Simulation summary

We ran r2SCAN+rVV10 with HSE06 band edges on Fm-3m TaN(100) on P42/nmc HfO2(001) (remark: this method failed a lab check: a barrier's change between two metals on one substrate) and found that its electron barrier is 1.17 eV and its hole barrier is 5.14 eV.
When Fm-3m Pt(111) on Pnma SrCaSn(100), fit 2 is calculated with r2SCAN+rVV10, the shortest distance across is 2.62 Å and the interface dipole is 3.76 eV.
We ran r2SCAN+rVV10 on Co2Si(101) grown on Ti5Si3(10-11) and found that its work of separation is 4.90 J/m², its shortest distance across is 2.16 Å and its contact potential is 1.46 eV.
When CuBS2(110) on a WSe2(0001) substrate is calculated with r2SCAN+rVV10 with HSE06 band edges, the valence offset (film less substrate) is -0.994 eV and the conduction offset (film less substrate) is 0.326 eV.